Simulation summary

a-Si3N4 with an areal density of 4.3 per nm² for NH2 and 4.3 per nm² for NH, tricarbonyl(trimethylenemethane)ruthenium adsorbed on a full inhibitor layer of acetic acid (bound by AcOH + NH2* → C2H3O2* + NH3; 4.3 per nm²), less one molecule per cell,, simulation cell cross-section 1.16 nm² / ωB97M-V//r2SCAN+rVV10 (remark: not checked against measurements; one patch of a glass that a learned potential made; the slab has a lower form) / ΔE_ads for the molecularly adsorbed state (negative = stable) -0.73 eV
amorphous Al2O3 surface with an OH density of 7.2 nm⁻², Mo(CO)6 adsorbed on a full inhibitor layer of 1-octanethiol (bound by OctSH + OH* → C8H17S* + H2O; 4.5 per nm²), simulation cell cross-section 1.11 nm² / r2SCAN+rVV10 (remark: not checked against measurements; one patch of a glass that a learned potential made; the slab has a lower form) / ΔE_ads for the molecularly adsorbed state (negative = stable) -0.45 eV
W (110), bare, tetrakis(tert-butoxo)hafnium adsorbed on a full inhibitor layer of pyridine (bound by pyridine → C5H4N* + ½ H2; 4.7 per nm²), less one molecule per cell,, simulation cell cross-section 1.48 nm² / optB88-vdW//r2SCAN+rVV10 (remark: not checked against measurements) / ΔE_ads for the molecularly adsorbed state (negative = stable) -1.37 eV
amorphous SiO2 with 4.1 OH per nm², MoCl5 adsorbed on a full inhibitor layer of (tert-butyl)(dimethylamino)dimethylsilane (bound by SiMe2(tBu)(NMe2) + H* → SiC6H15* + C2H7N; 2.1 per nm²), less one molecule per cell,, 1.45 nm² cell / r2SCAN+rVV10 (remark: not checked against measurements; one patch of a glass that a learned potential made; the slab has a lower form) / ΔE_ads for the molecularly adsorbed state (negative = stable) -0.78 eV
Ru (0001), bare, (diisopropylamino)silane adsorbed on a full inhibitor layer of butanethiol (bound by BuSH → C4H9S* + ½ H2; 5.7 per nm²), less one molecule per cell,, simulation cell cross-section 1.57 nm² / r2SCAN+rVV10 (remark: not checked against measurements) / ΔE_ads for the molecularly adsorbed state (negative = stable) -0.54 eV
clean TiN(100), dicarbonyl(methylcyclopentadienyl)(nitrosyl)molybdenum adsorbed on a full inhibitor layer of acetic acid (bound by AcOH → C2H3O2* + ½ H2; 5.6 per nm²), less one molecule per cell,, simulation cell cross-section 1.78 nm² / optB88-vdW//r2SCAN+rVV10 (remark: not checked against measurements; its electronic state is in doubt) / ΔE_ads for the molecularly adsorbed state (negative = stable) -1.36 eV